How well do first-principles methods describe Mo3Te3I (R-3)?

Band gap. Calculations give 0.00 eV with r2SCAN, 0.00 eV with r²SCAN+D4 and 0.00 eV with HSE06. Measurements give 0 eV (a metal, no gap).